DFT results

diamond-cubic Ge in Fd-3m, Co on Ge's site, at the measured lattice, charge 0, spin 1/2, about C3v symmetry, nucleus: Ge with 4 Ge at 2.44 to 2.45 Å, 6.17 Å from the atom with the most spin, mean of 3 alike | PBEsol on HSE06 geometries (remark: another electronic state than HSE06's; may be spin-contaminated; the isotropic part lacks core polarization) | isotropic component of the germanium-73 hyperfine tensor -14.7 MHz | ⁷³Ge anisotropic hf coupling A_aniso (A∥ = A_iso + 2A_aniso) -0.55 MHz